First-principles data

Ag7ZnF12 (space group R-3) by DFT-r2SCAN → volume scaling exponent of the magnetic moment 0.07, bulk modulus −V(∂P/∂V) 22.2 GPa
monoclinic C6H14ClNO (space group P21) by r²SCAN+rVV10 → N 2p PDOS per atom integrated over occupied states 3.6, occupied N 2p band centre relative to the VBM -7.03 eV, Cl 3p PDOS per atom integrated over occupied states 5.7, occupied Cl 3p band centre relative to the VBM -0.68 eV
orthorhombic FrEuBr3 (space group Cmcm) by r²SCAN+rVV10 → on-site magnetic moment m_Eu 6.89 μB
CaFe2O4-type NaRu2O4 by DFT-r2SCAN → elastic modulus c11 270 GPa, elastic modulus c12 108 GPa, elastic modulus c13 121 GPa, elastic modulus c22 275 GPa, elastic modulus c23 134 GPa, elastic modulus c33 298 GPa
monoclinic PbEuI4 (space group C2/m) by r²SCAN+rVV10 → b-axis hole effective mass 10 m_e
tetragonal KTcP (space group P4/nmm) by r²SCAN+rVV10 → Re εr at 633 nm wavelength 1.6, imaginary part of the relative permittivity at 633 nm 4.3
orthorhombic Sc3Ni3Al (space group Cmcm) by DFT-r2SCAN → V/N 16.2 A^3/atom
triclinic C16H16N6O12 (space group P-1) by DFT-HSE06 → calculated smallest direct band-gap energy Eg,dir 3.44 eV, calculated Eg (with SOC) 3.42 eV
Ca2TeBr2 (space group P-3m1) by r²SCAN+rVV10 → Ca-site Vzz 0.57 ×10²¹ V/m², asymmetry parameter η of the Ca EFG tensor 0.00, Ca quadrupolar coupling magnitude 0.558 MHz, Ca NQR frequency ν_NQR (highest line) 0.119 MHz, Te-site Vzz 2.21 ×10²¹ V/m², asymmetry parameter η of the Te EFG tensor 0.00
cubic MgIrBi (space group F-43m) by DFT-r2SCAN → small-sphere absorption in water over the 400–700 nm range 22 μm²/μm³, small-sphere absorption in water over the 700–1350 nm range 6.8 μm²/μm³
orthorhombic Nb2Ru3Pt3 (space group Pmmm) by DFT-r2SCAN → modulus of elasticity in shear 171 GPa, elastic modulus 430 GPa, lateral contraction ratio ν 0.25, volumetric mass density 14.9 g cm⁻³, bulk modulus −V(∂P/∂V) 290 GPa, universal elastic anisotropy (AU) 0.33
monoclinic Tl2Mn3S6 (space group C2/m) by DFT-r2SCAN → Tl 6s PDOS per atom integrated over occupied states 1.8, barycentre of the filled part of the Tl 6s band referenced to the Fermi energy -5.16 eV, Tl 6p PDOS per atom integrated over occupied states 1.0, Mn 3d PDOS per atom integrated over occupied states 5.2, barycentre of the filled part of the Mn 3d band referenced to the Fermi energy -3.77 eV, S 3p PDOS per atom integrated over occupied states 4.7
tetragonal Ti2PtIn (space group P4/mmm) by DFT-r2SCAN → plasma energy ħω_p 4.42 eV, rms band velocity at the Fermi level 4.78 ×10⁵ m/s, ρ0λ product 12.4 ×10⁻¹⁶ Ω m², smallest principal plasma frequency 3.41 eV, Drude plasma energy (maximum over directions) 4.85 eV, resistivity × MFP along the best axis 10.4 ×10⁻¹⁶ Ω m²
tetragonal Ag2ZnGaS4 (space group I-4) by DFT-r2SCAN → small-sphere absorption in water over the 400–700 nm range 2.9 μm²/μm³, small-sphere absorption in water over the 700–1350 nm range 15 μm²/μm³
Zr3Ag5 (space group P4/mmm) by DFT-r2SCAN → free-carrier plasma energy without interband screening 3.66 eV, minimum unscreened ħω_p over polarizations 3.33 eV, lowest volume plasmon energy Ep 9.36 eV, localised surface plasmon Q factor (−ε1/ε2) for 633 nm light 0.67, solar absorptivity of the opaque material 32 %, visible transmittance T_vis at a film thickness of 10 nm 23 %
tetragonal Co2Pt3Cu (space group P4/mmm) by DFT-r2SCAN → DOS at the Fermi level (SOC included) 0.68 per eV per atom, binding energy per atom relative to free atoms (SOC included) 4.91 eV atom⁻¹